Calculated properties

formula & space group & system & theory & remark & total spin moment m_s of the cell [Bohr magnetons] & largest local magnetic moment (spin contribution) [Bohr magnetons] \\
\hline
Mg2FeTaO6 & R3 & Cl(O) (site 1 of 2), x_Cl = 16.7% & PBEsol+U & not the ground state & 4 & 3.731 \\